First-principles data

According to r²SCAN, orthorhombic Ag3GeS4 (space group Pmn2_1) (uniaxial strain ∥ [001]: -1%) has a maximum first-shell bond length around germanium of 2.236 angstrom and a mean lateral strain ε_lat of 0.384 %.